Calculated properties

A neutral Ru vacancy (VRu) in Ba$_{3}$Ru$_{4}$Ga$_{4}$ (I-42m) (33-atom host supercell, chemical potentials taken from the elemental phases) was studied in r2SCAN+D3(BJ)-ATM (remark: doubtful: it includes the strain energy of another functional's geometry), where its formation energy equals 0.32 eV. Within DFT-HSE06, a Ga$_{4}$NP$_{2}$As(11-20) slab (P3m1) (7.4 Å thick) is found to have a computed band gap of 1.89 eV. Eu on the K site (EuK) in KBaCoH$_{6}$ (F-43m) (1 in every 8 substituted) was studied in DFT-HSE06 (remark: doubtful), where its computed widest gap in the density of states around E$_{F}$ equals 2.201 eV, its total magnetic moment per cell equals 7.25 μ_B and its largest atomic spin magnetic moment equals 6.896 μ_B. Within DFT-HSE06, Ga on the Al site (GaAl) (site 2 of 5) in InAl$_{5}$P$_{2}$Sb$_{4}$ (Cm) (10% Ga-doped) is found to have a lattice parameter a of 18.50 Å, a cell parameter along the b axis of 4.236 Å, a lattice parameter c of 8.503 Å, an average distance from the dopant site to its 4 nearest neighbors of 2.597 Å and a change in cell volume per atom of 0.012 %. AgZnPS3O (P1) was studied in DFT-PBEsol (remark: doubtful), where its m$_{h}$* (harmonic average over directions) equals 1.308 m_0. an IrAsTe(001) slab (P2$_{1}$3) (9.2 Å thick) was studied in BLYP (remark: doubtful: it includes the strain energy of another functional's geometry), where its surface energy σ equals 0.81 J/m^2. Within DFT-PBEsol, a neutral Al vacancy (VAl) in YScPt$_{4}$Al$_{2}$ (P-6m2) (simulation box of 32 atoms) is found to have a density of states within about 0.4 eV of the Fermi energy of 0.486 states/eV per atom. A neutral P vacancy (VP) (site 2 of 2) in MgP$_{2}$ (Pna2$_{1}$) (simulation box of 48 atoms) was studied in DFT (LDA), where its total magnetic moment per cell equals 1 μ_B and its largest atomic spin magnetic moment equals 0.298 μ_B. Within DFT-HSE06, a EuGa$_{4}$(100) slab (I4/mmm) (6.5 Å thick) is found to have a largest atomic spin magnetic moment of 7.016 μ_B. Ge on the Ga site (GeGa) (site 3 of 3) in ScRh$_{6}$Ga$_{5}$ (C2/m) (1 in every 15 substituted) was studied in vdW-DF2, where its density of states within about 0.4 eV of the Fermi energy equals 0.460 states/eV per atom. Within DFT-HSE06, an Y$_{3}$CuZn$_{2}$(101) slab (P4/mmm) (13.2 Å thick) (remark: doubtful: it includes the strain energy of another functional's geometry) is found to have a surface energy σ of 1.36 J/m^2. a Fe$_{2}$TlS$_{2}$(100) slab (I4/mmm) (3.6 Å thick) was studied in DFT-PBEsol (remark: doubtful), where its density of states within about 0.2 eV of the Fermi energy equals 0.832 states/eV per atom. Within DFT-HSE06, Fr$_{4}$Mg$_{2}$Se$_{3}$S (Cm) is found to have a mixing enthalpy with respect to Ibam Fr$_{2}$MgS$_{2}$ and Ibam Fr$_{2}$MgSe$_{2}$ of 0.645 meV/atom. Within DFT-HSE06, the (001) surface of Au6Ag5Cu (Immm) (6.1 Å film) (remark: doubtful: it includes the strain energy of another functional's geometry) is found to have a surface energy σ of 0.92 J/m^2. Within DFT (LDA), a neutral Pt-on-Al antisite (next to 1 Cu and 3 Pt) in PtCuAl4 (C2/m) (36-atom cell, from the pure elements) (remark: doubtful: it includes the strain energy of another functional's geometry) is found to have a formation energy of 0.83 eV. a BaMnPF(100) slab (P4/nmm) (5.9 Å thick) was studied in DFT-r2SCAN, where its magnetization M equals 0.78 μB/atom.